First-principles data

Compound	Case	Method	Remark	Result
baddeleyite-type HfO2	interstitial boron, net spin 0 μB at charge +3 and 1 μB at charge +2, in a metastable form at charge +3	HSE06 + one-dimensional multiphonon theory	one charge is never the lowest (negative U); from an extrapolated curve; near or past the s-wave limit, so it only shows fast capture; such values missed their lab check badly, and real capture can be far faster	direct multiphonon capture cross-section at 300 K (electron capture at charge +3) 3.2e-12 cm²; direct multiphonon capture cross-section at 150 K (electron capture at charge +3) 7.3e-12 cm²; direct multiphonon capture cross-section at 450 K (electron capture at charge +3) 1.8e-12 cm²; direct multiphonon capture coefficient at 300 K (electron capture at charge +3) 3e-05 cm³/s; activation energy of the capture cross-section near 300 K (electron capture at charge +3) -0.03 eV
hexagonal GaN	complex of gallium-site calcium and a vacant nitrogen site, net spin 1 μB at charge +1 and 0 μB at charge 0	HISS + one-dimensional multiphonon theory with HSE06 coupling	from an extrapolated curve; such values missed their lab check badly, and real capture can be far faster	direct multiphonon capture cross-section at 300 K (hole capture at charge 0) 3e-15 cm²